Relaxed structures from a DFT study of these cases:
- bis(ethylcyclopentadienyl)ruthenium adsorbed on a full inhibitor layer of 3-hexyne (bound by hexyne + H* → C6H11*; 2.7 per nm²) on amorphous MoO3 with 4.1 OH per nm² (a model of molybdenum's native oxide)
- the reaction O-H* + Ru(EtCp)2 → O-Ru(EtCp)* + EtCpH (Ru(EtCp)2 = bis(ethylcyclopentadienyl)ruthenium) at a full inhibitor layer of 3-hexyne (bound by hexyne + H* → C6H11*; 2.7 per nm²) on amorphous MoO3 with 4.1 OH per nm² (a model of molybdenum's native oxide)
- the reaction Ru(EtCp)2 → C14H17Ru* + H* (by C-H scission; Ru(EtCp)2 = bis(ethylcyclopentadienyl)ruthenium) at a full inhibitor layer of 3-hexyne (bound by hexyne + H* → C6H11*; 2.7 per nm²) on amorphous MoO3 with 4.1 OH per nm² (a model of molybdenum's native oxide)
- bis(ethylcyclopentadienyl)ruthenium adsorbed on a full inhibitor layer of 3-hexyne (bound by hexyne + H* → C6H11*; 2.7 per nm²), less one molecule per cell, on amorphous MoO3 with 4.1 OH per nm² (a model of molybdenum's native oxide)
- the reaction Ru(EtCp)2 → C14H17Ru* + H* (by C-H scission, and then H2O leaves to the gas; Ru(EtCp)2 = bis(ethylcyclopentadienyl)ruthenium) at a full inhibitor layer of 3-hexyne (bound by hexyne + H* → C6H11*; 2.7 per nm²), less one molecule per cell, on amorphous MoO3 with 4.1 OH per nm² (a model of molybdenum's native oxide)
- the reaction O-H* + Ru(EtCp)2 → O-Ru(EtCp)* + EtCpH (Ru(EtCp)2 = bis(ethylcyclopentadienyl)ruthenium) at a full inhibitor layer of 3-hexyne (bound by hexyne + H* → C6H11*; 2.7 per nm²), less one molecule per cell, on amorphous MoO3 with 4.1 OH per nm² (a model of molybdenum's native oxide)
- the reaction O-[C6H11]* + Ru(EtCp)2 → O-Ru(EtCp)* + [C6H11]EtCp (Ru(EtCp)2 = bis(ethylcyclopentadienyl)ruthenium) at a full inhibitor layer of 3-hexyne (bound by hexyne + H* → C6H11*; 2.7 per nm²), less one molecule per cell, on amorphous MoO3 with 4.1 OH per nm² (a model of molybdenum's native oxide)

They can include metastable forms and reference structures, such as a clean host or a free molecule. Learned potentials proposed many of the starting structures, and made any amorphous part.

A slab (C32H52Mo24O74Ru), relaxed in r2SCAN+rVV10 with the first 43 atoms held:
183
Lattice="13 0 0 -6.5 11.2583 0 0 0 32.5" pbc="T T F"
O -2.151 4.494 6
O -0.95 9.185 7.229
O 8.567 1.091 7.396
Mo -2.117 4.834 7.626
O -1.539 6.527 7.747
O 6.435 5.624 7.984
O 9.152 5.327 8.115
O -0.499 4.087 8.322
O 10.257 3.019 8.43
O 5.813 8.746 8.506
O 2.169 2.164 8.592
O 3.189 4.625 8.637
Mo -1.074 8.255 8.609
O 0.763 7.199 8.722
Mo 8.963 1.84 8.828
O 2.924 8.847 8.979
O 7.749 3.328 9.081
Mo 7.602 5.463 9.164
O -2.623 8.65 9.317
O 4.824 2.537 9.488
Mo 2.947 3.269 9.6
O 0.022 9.267 9.84
O 9.829 0.616 9.915
O -0.38 1.605 9.937
O 7.693 7.056 9.885
Mo 1.635 8.255 9.87
Mo -0.291 3.282 9.985
O -5.095 9.765 10.029
O 7.378 1.193 10.089
Mo 6.277 8.704 10.109
O -2.503 11.09 10.23
Mo 6.331 2.698 10.397
O 1.331 3.843 10.587
O 6.424 4.612 10.554
O -1.199 6.78 10.633
O 5.244 7.024 10.683
O 5.21 9.742 10.908
Mo -3.538 9.984 10.949
O 9.081 5.018 10.977
O -1.529 3.874 11.064
O 2.178 7.141 11.236
O 3.85 4.557 11.278
O 2.118 9.838 11.312
O 3.04 2.054 11.441
Mo 9.006 0.257 11.621
O 9.053 2.474 11.74
Mo 4.904 5.757 11.885
O 5.963 2.424 12.05
O -2.669 8.629 12.013
Mo -1.487 7.253 12.247
Mo 9.654 4.057 12.309
O 7.301 8.213 12.353
O -4.091 10.893 12.35
O 10.324 0.228 12.641
O 7.526 0.498 12.839
O 0.175 7.749 12.768
O 0.797 2.015 12.952
O -2.16 5.812 12.976
Mo 2.708 1.729 13.116
O 6.074 5.066 13.07
O 3.91 6.673 13.091
Mo 1.963 7.035 13.204
O 11.09 3.179 13.516
O 8.584 4.443 13.642
O 4.496 0.826 13.685
O 1.45 5.535 13.768
O 3.193 3.152 13.865
Mo 6.285 1.153 14.008
Mo 7.182 8.354 14.075
Mo -0.532 2.299 14.232
O -1.76 8.128 14.527
O 2.162 8.109 14.532
O 5.839 9.444 14.471
O 6.678 2.763 14.664
O 6.968 6.749 14.829
O -4.314 8.912 14.842
O 1.999 0.79 14.87
Mo 6.698 4.76 14.887
H 2.783 9.478 14.897
O 11.876 0.813 14.96
H -2.345 11.052 15.01
O 3.275 10.321 15.146
O 6.535 0.128 15.321
O 0.148 3.233 15.462
O 5.289 4.769 15.762
O -2.574 10.636 15.878
Mo -2.525 8.604 15.958
H 2.053 5.757 16.11
Mo 4.854 10.289 16.064
H -0.308 6.344 16.263
O 7.984 4.795 16.42
Mo -4.487 11.213 16.444
O -2.304 4.158 16.527
O 6.814 10.689 16.639
O -3.053 6.871 16.671
O 4.773 8.774 16.793
C 0.426 6.847 16.889
C 1.739 6.158 17.077
O -1.041 8.684 17.118
Mo 9.556 5.192 17.192
H 7.484 7.448 17.219
H 2.51 6.869 17.382
C 0.118 8.055 17.404
O -3.922 9.462 17.44
O 10.852 0.112 17.469
O 2.263 1.151 17.6
H -0.588 2.083 17.566
H 1.66 9.498 17.627
H 0.956 4.243 17.715
H 5.258 6.249 17.761
H 2.648 4.496 18.137
C 1.675 4.986 18.062
C 7.444 7.922 18.196
C 1.019 8.888 18.278
C -4.789 8.997 18.41
C -1.077 1.887 18.516
C 11.072 0.853 18.576
H 6.507 5.307 18.57
C 5.773 6.105 18.712
H -0.299 10.564 18.686
H 1.683 8.223 18.834
O 9.567 4.95 19.057
H 1.377 5.326 19.059
C 6.427 7.4 19.171
C 0.255 9.8 19.232
H -0.505 3.752 19.311
H 5.643 8.151 19.3
H 3.903 9.516 19.259
H -3.09 11.113 19.318
H 5.038 5.757 19.441
H -5.546 10.712 19.372
H 9.219 0.462 19.503
C -4.863 9.886 19.616
H 1.369 2.073 19.669
C -0.699 2.741 19.677
H -2.527 7.547 19.746
C 10.282 0.367 19.75
H -0.462 9.234 19.831
H 0.944 10.296 19.919
H 8.855 2.771 20.131
C 4.086 10.174 20.109
C -3.533 10.476 20.081
C 9.324 5.685 20.18
H 6.883 7.265 20.156
H -2.808 9.7 20.327
C 0.552 2.198 20.381
H -1.528 2.829 20.382
C -3.189 7.008 20.409
H -5.341 9.326 20.422
H 5.129 10.058 20.409
H 10.471 1.017 20.603
H 6.796 4.134 20.639
H 0.341 1.22 20.82
H 3.456 9.841 20.936
H -3.691 11.088 20.971
C 8.386 2.767 21.115
H 7.722 1.902 21.169
H 0.888 2.86 21.181
H 0.086 4.879 21.197
C 8.451 5.297 21.252
H 0.332 7.574 21.272
C 7.622 4.059 21.357
C -3.791 7.473 21.617
H 9.176 2.651 21.859
C -0.483 5.074 22.092
Ru -2.551 5.779 22.081
C 8.383 6.425 22.131
H -3.645 8.443 22.067
H 7.163 4.043 22.35
C 0.192 7.573 22.357
H -1.41 3.093 22.58
H -0.402 8.46 22.597
C -0.56 6.343 22.747
C -1.282 4.138 22.816
H 2.176 6.8 22.784
H 2.085 8.565 22.758
H 7.783 6.47 23.028
C 1.554 7.657 23.049
C -1.86 4.821 23.926
C -1.414 6.178 23.886
H 1.441 7.663 24.135
H -1.68 6.955 24.587
H -2.516 4.389 24.666
